HSE06-D3(BJ)//r2SCAN+rVV10 gives the reaction Li(OH)* → Li vacancy + Li(OH)(g) at a top Li atom (originally bonded to 5 F) on (100) LiF surface (1.18 nm² cell) (remark: not checked against measurements) a ΔE_des of the etch product of 4.06 eV. HISS predicts that N on O's site in HfZrO4 in Pc (on the O site with 2 Hf + 2 Zr neighbours at a mean 2.19 Å, and after taking an electron on the O site with 2 Hf + 2 Zr neighbours at a mean 2.19 Å, net spin 0 μB at charge +5 and 1 μB at charge +4, in a metastable form at charge +4) (remark: it has rearranged away from the named sites; one charge is never the lowest (negative U); an unsure charge correction; a lower structure may be missing) has a configuration coordinate displacement ΔQ for the +5/+4 transition of 5.27 amu^½ Å and a maximum displacement of any atom between the q = +5 and q = +4 geometries of 0.31 Å. RPBE on r2SCAN geometries gives amorphous Ta40W35Si25 with one W atom replaced by Au (mean over sites) (remark: not checked against measurements; a learned potential made the glass; only 2 sites gave a value) a substitutional defect formation energy (bulk Au and bulk W reservoirs) of 0.35 eV. r2SCAN+rVV10 gives the Mg interstitial in ordered GeSe0.75S0.25 in P-1, triclinic (an ordered alloy) (remark: the guest may have taken a host atom's site) a Bader charge on Mg for defect charge state q = 0 of 1.63 e. LAK on r2SCAN geometries gives a Zn atom (neighbours O at 1.86, 1.92, 1.98 and 1.99 Å; nearest metal Zn at 2.98 Å; 2.44 Å from the defect) at interstitial H (charge +1; as a hydroxyl; nearest metals Zn at 2.4 Å, Zn at 2.4 Å, Zn at 2.5 Å, Ga at 2.6 Å and Zn at 2.6 Å) in amorphous In-Ga-Zn-O (In:Ga:Zn = 1:3:6) (remark: such values missed their lab check; a learned potential made the glass) a C_Q(⁶⁷Zn) of -20.1 MHz and a η_Q of 0.49. PBEsol at r2SCAN's lattice gives Na on the Hf site in m-hafnium oxide (charge -3, C1 symmetry, atom: the defect's Na, with 7 O as neighbours) a highest local vibrational mode (LVM) frequency with only this atom allowed to move of 284 cm^-1. r2SCAN+rVV10//rev-vdW-DF2 gives CH3CH2CH2CH adsorbed on Rh(100) (remark: the same calculation in rev-vdW-DF2 missed its lab check) a formation energy (reference species: CH4(g), H2(g)) of 2.19 eV. RPBE//rev-vdW-DF2 gives the reaction Al(CH3CH(CH2)CH3)2(Me-amd)* → Al(CH3CH(CH2)CH3)2* + Me-amd* on Al-terminated Ni2Al3(10-11) (Me-amd: N,N'-dimethylacetamidinate) (remark: this method puts whole depositions too far uphill) a reaction energy at infinite separation of the adsorbed species of -0.73 eV.